Crystal, Case, Method, Remark, q_stable (EF at CBM of m-HfO₂) [e]
near-interface V_O–N defect in the m-HfO₂(001)/a-SiO₂ stack, 0.7 Å into the monoclinic HfO2 from interface 1, HISS, one site in one model; shallow levels aren't counted; includes a wider rearrangement of the stack; probably a metastable form; a more oxidized form may be more stable, -1